Computed values

## Cs2SnBrI3 (Immm), (100) surface, 5.8 Å film
DFT-PBEsol results
VBM depth below vacuum: 4.7 eV